Calculated properties

crystal  symmetry  case  method  remark  ballistic conductance relative to the clean film along the same crystal direction
TiSi2  Fddd  free-standing 0.87 nm thick (111) film, with a the shortest axis and c the longest, 14 atomic layers, both faces Si-terminated and cut 0.28 Å above the next Si layer, with 4.4 Cl atoms/nm² adsorbed in an ordered layer on the top face, 300 K, current along [1-10]  RPBE on rescaled r2SCAN geometries  not checked against measurements; for the clean film: partly reconstructed from the ideal cut  0.854
tetragonal TaP (tantalum phosphide)  I4₁md, No. 109  freestanding 0.57-nm-thick (001)-oriented thin film, 4 atomic layers, unlike faces with the top one Ta-terminated, with 9 Cl atoms/nm² adsorbed in an ordered layer on the top face, 300 K, current along the less conductive in-plane <100> axis  PBEsol on rescaled r2SCAN geometries  not checked against measurements; for the clean film: functionals differ widely on its moments  0.617